Simulation summary

1. La2Pd4P3 (C2), neutral antisite P on the Pd sublattice (P_{Pd}) (4-fold site), vs. pure elements, 36 atoms/cell: HSE06 (remark: doubtful: it includes the strain energy of another functional's geometry) defect formation energy 2.58 eV
2. WCoNi2 (I4/mmm): LDA (remark: doubtful: it includes the strain energy of another functional's geometry) energy of formation -0.14 eV/atom